{"formula": "monoclinic Ba2InPbP (barium indium lead phosphide)", "sg": "P21/m", "xc": "r²SCAN+rVV10", "onset of interband transitions [eV]": 0.53, "fraction of incident sunlight absorbed by an opaque specimen [%]": 59, "visible transmittance T_vis at a film thickness of 10 nm [%]": 38, "width of the photon-energy range with hyperbolic dispersion [eV]": 0.00, "absorptive part ε2 of the interband dielectric function averaged from 800 to 2500 nm": 12}